First-principles data

Q: What does ωB97M-V//r²SCAN+rVV10 give for the reaction AlCl* + 2 F* → Al vacancy + AlF2Cl(g) at a top Al atom (originally bonded to 6 F) on α-AlF3(01-12) at the hexacoordinated surface site (simulation cell with a 1.92 nm² cross-section parallel to the surface) (remark: not checked against measurements)?
A: The desorption energy (E_des) of the etch product is 5.42 eV.